Computed values

TiPdSi (space group Pnma), In substituting for Si, 1 in 8 by r2SCAN+D3(BJ) -> energy of substitution 2.2 eV
MgCdZn2O4 (space group I-4, tetragonal), neutral Zn vacancy (V_Zn) (site 1 of 2), 32-atom cell, from the pure elements by SevenNet-0 (machine-learned potential) -> defect formation energy 5.2 eV
K3NbSe2Te2 (space group Fmm2, orthorhombic), (110) facet, 16.2 Å film by hybrid DFT (HSE06) -> mean nearest-neighbor separation 2.794 Å, film thickness measured between the outermost atomic centers 15.24 Å, separation of the closest pair of atoms 2.352 Å
LaYAgZn (space group P4mm, tetragonal), (110) facet, 5.1 Å film by r2SCAN+SOC (remark: doubtful: it includes the strain energy of another functional's geometry) -> specific surface energy 1.0 J/m2
Ba2Mg2BiSbH2 (space group P21/m, monoclinic) by DFT (r2SCAN) -> average distance between Sb and its 4 nearest neighbours 2.899 Å
YSc2Te4 (space group C2/m, monoclinic), (001) facet, 12.8 Å film by r2SCAN+SOC -> near-Fermi-level density of states (DOS, window half-width ≈ 0.2 eV) 0.537 states/eV per atom
SrAuAs (space group P63/mmc, hexagonal), Ge-on-As substitution (Ge_As), 1 in 8 by PET-OMat-S (machine-learned potential) -> energy of substitution 0.8 eV
WPt12 (space group Im-3) by EAM (force field) -> longitudinal wave speed cL in a polycrystal 3.823 km/s, vt (polycrystal) 1.583 km/s, θD from elastic constants 210.8 K
In (space group I4/mmm), Ni substituting for In, 1 in 32 by DFT (PBEsol) (remark: doubtful: the k-mesh, or the interpolation on it, may be too coarse) -> a-axis lattice constant 3.150 Å, lattice parameter c 5.068 Å
Ti7WC6N2 (space group Pm), Mo substituting for Ti (site 1 of 7), 1 in 14 by r2SCAN+rVV10 -> near-Fermi-level density of states (DOS, window half-width ≈ 0.4 eV) 0.323 states/eV per atom
VSe5, isolated sheet by r2SCAN+D3(BJ) (remark: doubtful) -> near-Fermi-level density of states (DOS, window half-width ≈ 0.4 eV) 0.206 states/eV per atom
Sc2GeTe (space group R-3m, rhombohedral), As-on-Te substitution (As_Te), 1 in 7 by AM05 (remark: doubtful: it includes the strain energy of another functional's geometry) -> energy of substitution 0.3 eV
TaNbNi2Al4 (space group Cm, monoclinic) by GAM -> near-Fermi-level density of states (DOS, window half-width ≈ 0.4 eV) 0.751 states/eV per atom
Y4PtAl3 (space group Pmm2), Ir substituting for Pt, 1 in 4 by DFT (r2SCAN) -> energy of substitution 0.8 eV
Cr4AuGaC2 (space group P-6m2, hexagonal), neutral C vacancy (V_C), 32-atom cell by DFT (PBEsol) -> near-Fermi-level density of states (DOS, window half-width ≈ 0.4 eV) 0.852 states/eV per atom
Pd5Zn4Al (space group P4/mmm, tetragonal) by r2SCAN+SOC -> near-Fermi-level density of states (DOS, window half-width ≈ 0.2 eV) 0.377 states/eV per atom